First-principles data

1. cassiterite (SnO2): LDA (VWN) calculated Eg (direct) 0.494 eV [lab value: band gap = 3.5 eV (n-type electrode)]